r2SCAN gives orthorhombic Ba₃Rh₂Sn₃ (Cmcm) a distance between the nearest rhodium and tin atoms of 2.70 angstrom, a distance between the nearest barium and tin atoms of 3.40 angstrom and a distance between the nearest barium and rhodium atoms of 3.50 angstrom. r2SCAN predicts that tetragonal SrPd₈Cu₄ (I4/mmm) has a NN Cu–Cu separation of 2.48 angstrom, a distance between the nearest palladium and copper atoms of 2.57 angstrom, a NN Pd–Pd separation of 2.66 angstrom and a distance between the nearest strontium and palladium atoms of 3.14 angstrom. r2SCAN predicts that monoclinic Ba₈PdPt₂Au (P2/m) has a distance between the nearest barium and platinum atoms of 3.15 angstrom, a distance between the nearest barium and palladium atoms of 3.18 angstrom and a distance between the nearest barium and gold atoms of 3.27 angstrom. r2SCAN predicts that orthorhombic Sc₁₁Ru₄Sn₉ (Cmmm) has a distance between the nearest scandium and ruthenium atoms of 2.62 angstrom, a distance between the nearest ruthenium and tin atoms of 2.80 angstrom and a distance between the nearest scandium and tin atoms of 2.98 angstrom.